First-principles data

wurtzite GaN, pair made of arsenic replacing nitrogen and phosphorus replacing nitrogen, charge state +2, C1 symmetry / RPBE at r2SCAN's lattice / mean distance from P to 3 Ga neighbours (for the defect's P) 2.255 Å